Compound, Space group, Functional, Remark, Mixing energy relative to Hf5MoSi4 and Ti5MoSi4 in the P4/m structure [meV/atom]
Hf2Ti3MoSi4, Pm, vdW-DF-C09, doubtful: it includes the strain energy of another functional's geometry, 30.70